We ran DFT-LDA on antiperovskite Ca3SnO (Pm-3m, #221) and found that its formation energy from the elements is -1.88 eV/atom.

We ran rSCAN on cubic Cu7Sn (Fm-3m, #225) and found that its formation energy from the elements is 0.05 eV/atom.

When Y5ScIr3Pd3 (Imm2) is calculated with DFT (PBEsol), the formation energy from the elements is -0.86 eV/atom.

We ran r2SCAN meta-GGA on tetragonal Ca2RuO4 (I4/mmm, #139) and found that its formation energy from the elements is -2.34 eV/atom.

When tetragonal MnFe4Co15 (P4/mmm, #123) is calculated with DFT (PBEsol), the formation energy from the elements is 0.04 eV/atom.

We ran SCAN+rVV10 on Y2Pt10Zn3Ga (Amm2) (remark: doubtful: it includes the strain energy of another functional's geometry) and found that its formation energy from the elements is -0.86 eV/atom.

We ran r2SCAN+rVV10 on trigonal SnTiS3Te (P3m1, #156) and found that its formation energy from the elements is -0.85 eV/atom.

When monoclinic Rb4ZnCdGeSn (Cm, #8) (Cm atomic arrangement with 50% mixed pairs) is calculated with PET-OMat-S (machine-learned potential), the formation energy from the elements is -0.15 eV/atom.

When tetragonal MnFe5Pt2 (I4/mmm, #139) is calculated with optPBE-vdW (remark: doubtful: it includes the strain energy of another functional's geometry), the formation energy from the elements is -0.02 eV/atom.

When tetragonal MnCu14Sn (P4/mmm, #123) is calculated with HSE06 hybrid DFT (remark: doubtful: it includes the strain energy of another functional's geometry), the formation energy from the elements is 0.00 eV/atom.

When tetragonal AgGa2PSe2 (I-4m2, #119) is calculated with MS2 (remark: doubtful: it includes the strain energy of another functional's geometry), the formation energy from the elements is -0.38 eV/atom.

When trigonal GaAl3NAs3 (P3m1, #156) is calculated with DFT (PBEsol), the formation energy from the elements is -0.37 eV/atom.

We ran DFT (PBEsol) on tetragonal Sc4IrCo3 (P4/mmm, #123) and found that its formation energy from the elements is -0.53 eV/atom.

We ran optB86b-vdW on tetragonal GaScAl2N4 (I-4m2, #119) (remark: doubtful: it includes the strain energy of another functional's geometry) and found that its formation energy from the elements is -1.22 eV/atom.

When monoclinic VPtS2Te2 (P2/m, #10) is calculated with rev-vdW-DF2, the formation energy from the elements is -0.47 eV/atom.

We ran MACE-MPA-0 (machine-learned potential) on monoclinic Pb3Cd3SeTe5 (Cm, #8) and found that its formation energy from the elements is -0.38 eV/atom.

We ran rVV10 on triclinic PbAuF5 (P-1, #2) (remark: doubtful: it includes the strain energy of another functional's geometry) and found that its formation energy from the elements is -1.68 eV/atom.

We ran DFT (PBEsol) on orthorhombic RuNiAg2Al6 (Amm2, #38) and found that its formation energy from the elements is -0.26 eV/atom.

When monoclinic Ba4Au2SbP (P2/m, #10) is calculated with DFT (PBEsol), the formation energy from the elements is -0.80 eV/atom.

When tetragonal Ta2W2Ru (I4/mmm, #139) is calculated with vdW-DF3-opt2, the formation energy from the elements is -0.20 eV/atom.

When tetragonal Sc2IrCo (I4_1/amd, #141) is calculated with PET-OMat-S (machine-learned potential), the formation energy from the elements is -0.70 eV/atom.

When triclinic FePdSe4 (P-1, #2) is calculated with DFT (PBEsol), the formation energy from the elements is -0.35 eV/atom.

We ran DFT-LDA on hexagonal Mo3ReS8 (P-6m2, #187) (remark: doubtful: it includes the strain energy of another functional's geometry) and found that its formation energy from the elements is -0.93 eV/atom.

When trigonal BaMgCu2P2 (P-3m1, #164) is calculated with SevenNet-0 (machine-learned potential), the formation energy from the elements is -0.62 eV/atom.

When monoclinic Fe5Ni6Si (C2/m, #12) is calculated with DFT (PBEsol), the formation energy from the elements is -0.16 eV/atom.

We ran TPSS on monoclinic Bi2RuTiO6 (C2/m, #12) and found that its formation energy from the elements is -1.48 eV/atom.

When tetragonal CoNi2Ga3 (P4/mmm, #123) is calculated with RPA@r2SCAN, the formation energy from the elements is -0.33 eV/atom.

We ran SCAN on tetragonal MnNiSi4 (P4/mmm, #123) (remark: doubtful: it includes the strain energy of another functional's geometry) and found that its formation energy from the elements is -0.22 eV/atom.

We ran rVV10 on triclinic C16H48Ge4In2P2 (P-1, #2) and found that its formation energy from the elements is -0.16 eV/atom.

We ran SevenNet-0 (machine-learned potential) on rhombohedral MgGeO3 (R3, #146) (R3 atomic arrangement with 62% mixed pairs) and found that its formation energy from the elements is -2.05 eV/atom. In experiments on MgGeO3 (phase not stated), the formation enthalpy is -1208.3 kJ/mol (298 K).

We ran HSE06 hybrid DFT on InAl3Sb3As (P3m1) (remark: doubtful: it includes the strain energy of another functional's geometry) and found that its formation energy from the elements is -0.29 eV/atom.

We ran r2SCAN+rVV10 on monoclinic ZrTaSnS6 (Cm, #8) and found that its formation energy from the elements is -1.20 eV/atom.